According to HSE06, a regular Si-Si bond with added O near the interface of nitrided SiO2 on Si(001) (1.2 Å into the Si from interface 1) (remark: one site in one model; not checked against measurements) has a dissociation energy for release of a free O atom, defect charge q = 0 in both initial and final states of 7.02 eV, a binding energy E_b with respect to a free O atom (E_F at the Si VBM, E_b > 0 if bound) of 7.02 eV, an O detachment energy to a free atom (electron chemical potential at Si midgap, positive if bound) of 7.02 eV and an oxygen binding energy referenced to the free atom for a Fermi level at the silicon conduction band edge (positive when bound) of 7.02 eV.